Calculated properties

rSCAN run on TaNbCN [P3m1], 2 + 2 superlattice finished: average volume per atom = 11.1 Å^3/atom
DFT (PBE) run on orthorhombic ordered Rb0.5K0.5NbO3 [Pma2], superlattice with a 2 + 2 repeat finished: ΔE_f = -2.52 eV per atom
DFT-LDA run on MoTe2, sheet, two layers, turned 180°, Te over Mo finished: E_vac − E_CBM = 4.12 eV
SevenNet-l3i5 (machine-learned potential) run on monoclinic MgZnPI [Pc], superlattice with a 2 + 2 repeat finished: isotropic shear modulus μ (Hill approximation) = 11.94 GPa, Young's modulus (Voigt–Reuss–Hill average) = 31.32 GPa
PET-OMAD-S+D3(BJ) (machine-learned potential) run on monoclinic Ga2ScAlAs4 [Pc], superlattice with a 2 + 2 repeat finished: average volume per atom = 23.4 Å^3/atom
DFT (r2SCAN) run on rock-salt chromium nitride (remark: not the ground state) finished: net magnetic moment μ = 1.47 Bohr magnetons per atom
MACE-MPA-0 (machine-learned potential) run on Sn3S2Se [P-3m1] finished: average volume per atom = 26.0 Å^3/atom
DFT (PBE) run on monoclinic PdRuNi2Ge2Si2 [Pm], superlattice with a 1 + 1 repeat finished: computed E_g = 0.00 eV
TPSS run on hexagonal HfSi2C3 [P63mc] finished: conduction-band effective mass = 0.77 m_e
DFT (PBEsol) run on orthorhombic SnMoNi6 [Pmm2], superlattice with a 1 + 1 repeat finished: average volume per atom = 11.9 Å^3/atom
HSEsol run on MoSTe, ultrathin sheet, bilayer, one layer rotated by 180°, S directly above Te (remark: doubtful) finished: E_vac − E_CBM = 3.27 eV
MS2 run on orthorhombic Zr2HfTaGe4 [Pmmm], superlattice with a 1 + 1 repeat finished: density of electronic states g(E) within roughly 0.4 eV on either side of the Fermi level = 0.458 states/eV per atom